{"formula": "Tl6SnI10", "sg": "P-31c", "xc": "r2SCAN+rVV10", "density [g/cm³]": 6.82, "energy above competing phases [meV/atom]": 0, "cohesive energy [eV/atom]": 2.52}
{"formula": "NdAsS", "sg": "C2/m", "xc": "PBE", "density [g/cm³]": 6.08, "energy above competing phases [meV/atom]": 6, "states at Fermi level [per eV per atom]": 0.00}
{"formula": "H5As3O10", "sg": "P1", "xc": "r2SCAN", "density [g/cm³]": 3.11, "cohesive energy [eV/atom]": 3.84}
{"formula": "LiFeO2", "sg": "P4/mbm", "xc": "r2SCAN+U", "density [g/cm³]": 3.50, "energy above competing phases [meV/atom]": 132, "experiment": "LiFeO2 (cubic, Fm-3m): density = 4.368 g/cm³ (single crystal)"}
{"formula": "Fe3Sc2Si", "sg": "P6_3/mmc, no. 194", "xc": "r2SCAN", "density [g/cm³]": 5.45, "energy above competing phases [meV/atom]": -46, "cohesive energy [eV/atom]": 4.89, "states at Fermi level [per eV per atom]": 0.20}
{"formula": "CrNiS2Cl", "sg": "Pnma, no. 62", "xc": "r2SCAN", "density [g/cm³]": 4.00, "energy above competing phases [meV/atom]": 66, "cohesive energy [eV/atom]": 3.96}
{"formula": "Mg2Ba2Sb2Se", "sg": "R-3m, no. 166", "xc": "PBE", "density [g/cm³]": 4.50, "cohesive energy [eV/atom]": 3.27}
{"formula": "TaYCa2O6", "sg": "P2_1/c, no. 14", "xc": "r2SCAN", "density [g/cm³]": 5.67, "energy above competing phases [meV/atom]": 2, "cohesive energy [eV/atom]": 6.80}
{"formula": "SiC", "sg": "R-3m", "xc": "PBE", "density [g/cm³]": 3.00, "energy above competing phases [meV/atom]": 334, "cohesive energy [eV/atom]": 6.08, "experiment": "SiC (2H wurtzite, P63mc): density = 3.2 g/cm³ (single crystal, X-ray density, X-ray diffraction); SiC (phase not stated): cohesive energy = 1230 kJ/mol"}
{"formula": "In2CoCa", "sg": "Cmcm, no. 63", "case": "non-spin-polarized", "xc": "r2SCAN", "density [g/cm³]": 6.41, "cohesive energy [eV/atom]": 3.08, "states at Fermi level [per eV per atom]": 0.75}
{"formula": "GaSmO3", "sg": "Pnma, no. 62", "xc": "PBE", "density [g/cm³]": 7.58, "energy above competing phases [meV/atom]": 42}
{"formula": "MgTi2V2N5", "sg": "Pm", "xc": "r2SCAN", "density [g/cm³]": 5.36, "energy above competing phases [meV/atom]": 44, "cohesive energy [eV/atom]": 5.95, "states at Fermi level [per eV per atom]": 0.23}
{"formula": "Fe5Cu3O9", "sg": "P31m, no. 157", "xc": "r2SCAN", "density [g/cm³]": 5.41, "energy above competing phases [meV/atom]": 102, "cohesive energy [eV/atom]": 4.84}
{"formula": "C3H7O3Br", "sg": "P1, no. 1", "xc": "r2SCAN+rVV10", "density [g/cm³]": 1.89, "energy above competing phases [meV/atom]": 368, "cohesive energy [eV/atom]": 3.94}
{"formula": "VCr3Cl8", "sg": "C2/m, no. 12", "xc": "r2SCAN+rVV10", "density [g/cm³]": 3.09, "energy above competing phases [meV/atom]": 12, "cohesive energy [eV/atom]": 3.74}
{"formula": "ScRbCsF5", "sg": "Pmmm, no. 47", "xc": "r2SCAN", "density [g/cm³]": 3.44, "cohesive energy [eV/atom]": 4.90}